r2SCAN on r2SCAN+rVV10 geometries gives reacted C2H4 (turned into C2H5 (with H from the slab, on Si)) on H-terminated Si(110) (one H per top-layer Si atom) (areal coverage of 0.80 per square nanometer) (remark: other products may be lower) an adsorbate-induced vacuum level shift relative to the adsorbate-free surface of -0.16 eV. r2SCAN on r2SCAN+rVV10 geometries gives intact adsorbed BF3 on amorphous InGaZnO₄ with 6.9 OH groups/nm² (areal coverage of 0.86 per square nanometer) (remark: one small patch, and a learned potential made the glass; the surface is metastable, as it has a lower form; partly dissociated, with a bond stretched by over 18%; a bond of the surface opens) an adsorbate-induced vacuum level shift relative to the adsorbate-free surface of 0.86 eV. r2SCAN on r2SCAN+rVV10 geometries predicts that intact adsorbed H2O on clean a-Al₂O₃ slab (areal coverage of 0.90 per square nanometer) (remark: one small patch, and a learned potential made the glass; at best metastable, as a reacted form is lower) has an adsorbate-induced vacuum level shift relative to the adsorbate-free surface of -0.29 eV. r2SCAN on r2SCAN+rVV10 geometries gives the adsorbed product of the step N-H* + SiH2Cl2 → N-SiH2Cl* + HCl on β-Si₃N₄(0001) (6.0 NH₂/nm², 6.0 NH/nm²) (areal coverage of 0.67 per square nanometer) (remark: the product may have lower forms) an adsorbate-induced vacuum level shift relative to the adsorbate-free surface of 0.46 eV. r2SCAN on r2SCAN+rVV10 geometries gives reacted AlEt3 (split into C4H10Al (on O) and C2H5 (on Si)) on amorphous SiO₂ with 4.1 OH groups/nm² (areal coverage of 0.69 per square nanometer) (remark: one small patch, and a learned potential made the glass; the surface is metastable, as it has a lower form; other products may be lower) an adsorbate-induced vacuum level shift relative to the adsorbate-free surface of -0.23 eV. r2SCAN on r2SCAN+rVV10 geometries gives intact adsorbed TiCl4 on amorphous HfO2 with 6.7 OH per nm² (coverage 0.84 per nm²) (remark: one small patch, and a learned potential made the glass; a bond of the surface opens) an adsorbate-induced vacuum level shift relative to the adsorbate-free surface of 1.46 eV.